First-principles data

Q: What does PBEsol on HSE06 geometries give for Fe_i-Ga_Si in c-Si (charge 0, spin 3/2, about C3v symmetry, nucleus: Si with 4 Si at 2.35 to 2.36 Å, 4.58 Å from the atom with the most spin, mean of 3 alike) (remark: the isotropic part lacks core polarization)?
A: The isotropic HFCC of ²⁹Si is -1.73 MHz and the anisotropic ²⁹Si hyperfine constant b (A∥ = a + 2b) is -0.48 MHz.

Q: What does r2SCAN on HSE06 geometries give for B_C in beta-SiC (3C polytype, charge 0, spin 1/2, about C1 symmetry, nucleus: Si with 3 C at 1.89 to 1.90 Å and 1 B at 1.92 Å, 1.92 Å from the atom with the most spin) (remark: the isotropic part lacks core polarization)?
A: The isotropic HFCC of ²⁹Si is 20.9 MHz and the anisotropic ²⁹Si hyperfine constant b (A∥ = a + 2b) is -0.30 MHz.